Computed values

| Crystal | Space group | Case | Theory | Result |
|---|---|---|---|---|
| AlAuTi(11-20) | P6_3/mmc, #194 | 4.4 Å film | DFT-r2SCAN | ⟨dNN⟩ 2.752 Å; film thickness measured between the outermost atomic centers 2.703 Å; minimum interatomic distance 2.738 Å |
| Cl6CsRe | - | (11-20)-cut slab, about 14 Å thick (on the ordered crystal's own axes), with Br for the outermost Cl | DFT-PBEsol | ⟨dNN⟩ 2.471 Å; height difference Δz between the highest and lowest atoms 13.41 Å; nearest-neighbour distance from a substitution site to the rest of the slab 2.448 Å |
| Cu4Ni4Pd(100) | I4/mmm, #139 | 7.6 Å film | DFT-r2SCAN | ⟨dNN⟩ 2.409 Å; film thickness measured between the outermost atomic centers 6.191 Å; minimum interatomic distance 2.281 Å |
| CaCo2P2(100) | I4/mmm, #139 | 5.7 Å film | DFT-PBEsol | ⟨dNN⟩ 2.278 Å; film thickness measured between the outermost atomic centers 4.404 Å; minimum interatomic distance 2.074 Å |
| PtTa8(001) | Fmmm, #69 | 20.5 Å film | DFT-r2SCAN | ⟨dNN⟩ 2.782 Å; film thickness measured between the outermost atomic centers 18.21 Å; minimum interatomic distance 2.745 Å |
| Sc3CoAg2 | Cmmm | (010) surface, 6.8 Å film | DFT-r2SCAN | ⟨dNN⟩ 2.733 Å; film thickness measured between the outermost atomic centers 4.823 Å; minimum interatomic distance 2.522 Å |
| AgBaFS(100) | P4/nmm, #129 | 12.6 Å film | DFT-HSE06 | ⟨dNN⟩ 2.569 Å; film thickness measured between the outermost atomic centers 10.90 Å; minimum interatomic distance 2.440 Å |
| Ag7Au2Ga2(110) | C2/m, #12 | 9.3 Å film | DFT-PBEsol | ⟨dNN⟩ 2.661 Å; film thickness measured between the outermost atomic centers 7.977 Å; minimum interatomic distance 2.613 Å |